Simulation summary

Task: estimate the r2SCAN on HSE06 geometries result for Be on Ga's site next to a vacancy of As in zinc-blende GaAs in F-43m (charge +1, spin 1/2, about Cs symmetry, nucleus: As with 4 Ga at 2.45 to 2.46 Å, 6.19 Å from the atom with the most spin) (remark: this charge is never the stable one).
Answer: quadrupole coupling constant e²qQ/h of ⁷⁵As -4.12 MHz and atomic spin population (Voronoi partitioning) 0.014 electrons

Task: estimate the HSE06 result for the arsenic-arsenic pair (As_N–As_N) in wurtzite gallium nitride in P6_3mc (charge +1, spin 1/2, about Cs symmetry, nucleus: As with 4 Ga at 2.28 to 2.34 Å, part of the defect and with the most spin, mean of 2 alike).
Answer: quadrupole coupling constant e²qQ/h of ⁷⁵As 145 MHz, quadrupolar asymmetry parameter ηQ 0.27, atomic spin population (Voronoi partitioning) 0.270 electrons, net s-electron spin within the atom's projector augmented-wave sphere 0.009 electrons, p contribution to the site's PAW-sphere spin magnetisation 0.166 electrons and d-orbital spin population in the atom's PAW sphere 0.004 electrons